DFT results

Q: What does r2SCAN+rVV10 give for Co substituting for Si at the coincidence interface of C54 TiSi2(001) with two sheets of graphene (substituting for Si 3.8 Å from the interface plane, one solute atom per 0.59 nm², matched at 1:4 surface cells, rotated by 0.1°, graphene strained by -2.8% and -3.4%, with a the shortest axis and c the longest) (remark: not checked against measurements; an idealized interface, with no sites tried inside the graphene)?
A: The segregation energy from substitutional solution in the TiSi2 bulk (negative when the solute is bound) is -0.90 eV.